Calculated properties

Calculations on YAlC (space group Cmcm) with r2SCAN+rVV10 yield an elastic constant (C44) of 30.3 GPa, an elastic constant (C55) of 93.7 GPa and an elastic constant (C66) of 114 GPa. Calculations on fluorite-type YbH$_{2}$ with r2SCAN yield an elastic constant (C11) of 112 GPa, an elastic constant (C12) of 30.2 GPa and an elastic constant (C44) of 51.2 GPa.